Crystal  Symmetry  System  Functional  Remark  Result
manganese interstitial in amorphous Si₂N₂O  -  charge +1, mean over cells' lowest sites  r²SCAN  a learned potential made the glass; the guest binds to a flaw of the glass in some cells  electrons lost by Mn according to Bader charge analysis 1.25 e; total magnetic moment 4 μB
hexagonal Ti₃SiC₂  P6₃/mmc  Mn interstitial  r²SCAN  -  QTAIM atomic charge q(Mn) -0.46 e; atomic magnetic moment of manganese 2.09 μB; relaxation volume ΔV_rel 10.6 Å^3; shortest manganese-silicon distance 2.23 angstrom; shortest manganese-titanium distance 2.51 angstrom